Simulation summary

Calculations on cubic Fe4PtPd [F-43m] with LDA yield a cell volume per atom of 11.9 Å^3/atom.

Calculations on tetragonal Fe7Ir3PdNi3 [P4mm] with PET-OMat-S (machine-learned potential) yield a cell volume per atom of 12.3 Å^3/atom.

Calculations on monoclinic RbAgCdS2 [P2/c] with PBEsol yield a cell volume per atom of 26.2 Å^3/atom.

With HSE06, we obtain for Sr2PtCu [P63/mmc] a cell volume per atom of 32.7 Å^3/atom.